Calculations on MoHf$_{2}$CN$_{2}$ (Imm2, No. 44) with PET-OMat-S (machine-learned potential) yield a shear modulus (Hill average) of 138.6 GPa, a Young's modulus (Hill average) of 352.3 GPa, a Poisson's ratio (Hill average) of 0.271, a longitudinal speed of sound in a polycrystal of 6.083 km/s, a transverse speed of sound in a polycrystal of 3.408 km/s and an elastic Debye temperature of 501.2 K.